Compound, Symmetry, System, Theory, Result
Ti4VRh3, I4/mmm, "(101) slab, terminated by half a plane of V over Ti", DFT-r2SCAN, surface energy 2.6 J/m2
β-gallium oxide, -, "Cl_{i} migration, 1+ charge state", DFT-HSE06, migration barrier (along [0 1 0]) 0.32 eV